| crystal | space group | method | result |
|---|---|---|---|
| Ba2InUO6 | Fm-3m | r2SCAN+U | calculated direct gap E$_g$^dir 2.64 eV |
| TlAgCdSe$_2$ | Pnma, No. 62 | r2SCAN+rVV10 | cell volume per atom 26.6 Å³ per atom |